Computed values

Formula & Symmetry & System & Functional & Remark & Result \\
\hline
clean m-HfO2(-111) & - & N atom (in H6NSi2; bonded to 2 Si, and to Hf of the surface) of reacted trisilylamine (split into SiH3 (on O) and H6NSi2 (on Hf)), coverage 0.76 per nm² & HSE06 ΔSCF on r2SCAN+rVV10 geometries & its lab check passed, but had no case like this; other products may be lower & nitrogen 1s ionisation energy referred to the adsorbate-free surface's vacuum level after calibration against a single measured line 401.96 eV \\
Ga-doped tetragonal (P42/nmc) Hf0.5Zr0.5O2 with Ga on 6.25% of cation sites and compensating vacancies on 1.56% of O sites & - & clamped to the polar phase's (111) plane at 0% biaxial strain, in its own lowest orientation, one quasi-random Hf15Zr15Ga2O63 cell & r2SCAN+rVV10 & not checked against measurements; the tetragonal cell is distorted, and is tetragonal only on average & shortest axis of the pseudocubic unit cell 5.056 Å; intermediate pseudocubic lattice constant 5.067 Å; max(a_pc, b_pc, c_pc) 5.192 Å \\
B-Ta2O5 & - & Br dopant on an O site (Br_O), on the 4e site with 2 Ta neighbours at a mean 1.91 Å & r2SCAN with HSE06 band edges & a further charge may be stable; this method missed its lab check & maximum stable charge state, q_max 3 e; minimum stable charge state 0.00 e \\
Mo_4 on α-cristobalite SiO2(101) with 4.9 Cl/nm² & - & unreacted with the surface & r2SCAN+rVV10 & this method missed its lab check; a much lower form may have been missed; rests on an intact structure that is metastable against reacting with the surface; the flat form may be barely stable, or a saddle & energy of the heaped or upright form less the flat-lying form -1.75 eV \\
gas-phase fragmentation of CHF2OCH3 into separated OCH3⁺ (isomerized) and CHF2⁻ ions by inelastic electron scattering & - & parent molecule: difluoromethyl methyl ether & B2GP-PLYP-D3(BJ)//ωB97X-D3(BJ) & not checked against measurements & E_th (thermochemical, 0 K) 10.79 eV \\
polar orthorhombic (Pca21) ZrO2 with Sc on 12.5% of the cation sites and compensating vacancies on 3.12% of the O sites & - & stress-free, one quasi-random Zr28Sc4O62 cell, uniform polarization reversal through the tetragonal structure & HSE06 on r2SCAN+rVV10 geometries & the polar phase is strongly distorted & calculated bandgap energy (at the transition state) 5.35 eV \\
the reaction Rh(cod)(Cp)* + O* → Rh(cyclo[CCHCHCHCH])(cod)* + OH* on Rh(111) precovered with 7.6 O per nm² & - & 1.57 nm² cell, cod: 1,5-cyclooctadiene & rev-vdW-DF2 & the layer rearranges into a higher form than its reference, and a lower one may exist; the search may have missed a lower arrangement of the layer & carbon-hydrogen distance in the activated complex (bond being broken) 1.38 Å; d_TS(H-O), forming bond 1.33 Å; imaginary frequency of the transition state (magnitude, rigid slab) 1330 1/cm; Bader charge on the adsorbate in the transition state (net) -0.11 e; ZPVE correction to the forward barrier height -0.14 eV \\
wurtzite GaN & - & vacancy-B pair (V_Ga–B_Ga), charge -3, C1 symmetry, local vibrational mode: the 2nd highest of 6 found about its light atoms, in a phonon gap & RPBE at r2SCAN's lattice & its lab check passed, but had no case like this; the defect has a further local mode, which wasn't calculated; further local modes may be missing & ν_harm 489 1/cm \\
SiHF3 adsorbate on Ru(0001) & - & - & rev-vdW-DF2 & - & maximum F-Si bond length within the adsorbate 1.59 Å; Si–H bond distance in the adsorbate 1.47 Å \\
reaction Ta(CH3C(CH2)(CH3)N)(N(CH3)2)3* → Ta(N(CH3)2)3* + CH3C(CH2)(CH3)N* on Al-terminated Al3Ta(110) & - & - & RPBE//rev-vdW-DF2 & - & E_TS − E_IS, with the adsorbed reactant as initial state 2.13 eV \\
the reaction CH3O* → HCHO* + H* on Si-terminated Mo3Si(110) & - & - & RPBE//rev-vdW-DF2 & - & E_TS − E_IS, with the adsorbed reactant as initial state 1.35 eV \\
gaseous CF3CFCFCF2 & - & - & ωB97M-V//ωB97X-D3(BJ) & not checked against measurements & IE_ad 8.36 eV \\
YHg3 & P63/mmc & r2SCAN structure & PBEsol + Boltzmann transport with a constant mean free path & not checked against measurements & Δρ_⊥/ρ_0 (orbital, averaged over three axes, Bλ = 100 T·nm) 2.3 %; Δρ_⊥/ρ_0 (orbital, averaged over three axes, Bλ = 1000 T·nm) 62 %; relative resistivity change from orbital motion in a longitudinal magnetic field, averaged over three axes at Bℓ = 100 T nm 1.0 %; relative resistivity change from orbital motion in a longitudinal magnetic field, averaged over three axes at Bℓ = 1000 T nm 20 % \\
a vacancy of W in free-standing monolayer 2H-WS2 & - & - & dielectric-dependent range-separated hybrid r2SCAN & - & preferred charge state when the Fermi level lies at the middle of the band gap 0.00 e; highest thermodynamically stable charge state 1 e; lowest stable charge state -2 e \\
Cu atom at the Mo/Ta coincidence interface with Mo(110) ∥ bcc Ta(110) & - & one solute atom per 0.63 nm², matched at 9:8 surface cells, rotated by 19.5°, Ta strained by 1.1% and 1.1% & PBEsol & not checked against measurements; an idealized interface, with no sites tried inside the Ta; an atom of the conductor has entered the other material & solute segregation energy to the lowest-energy site from a substitutional site in bulk Mo (negative if bound) -0.74 eV \\
amorphous indium gallium zinc oxide with an atomic ratio of In:Ga:Zn = 2:1:1 & - & O atom (neighbours Zn at 1.94 Å (which has 3 O), Zn at 1.96 Å (4 O), In at 2.16 Å (3 O), In at 2.17 Å (5 O); 2.89 Å from the defect) at an O vacancy holding one H (charge -1; as H on metal; the missing O was bonded to 3 In and 1 Zn; nearest metals Zn at 1.8 Å, In at 2.2 Å, In at 2.7 Å, In at 2.8 Å and In at 3.4 Å) & LAK on r2SCAN geometries & such values missed their lab check; a learned potential made the glass; it may ionize in a larger cell; metals trap two of the electrons, and in HSE06 such forms are almost never as stable as charge +1 & electric quadrupole coupling constant C_Q of the O-17 nucleus 1.57 MHz; asymmetry η_Q of the quadrupole coupling tensor 0.37 \\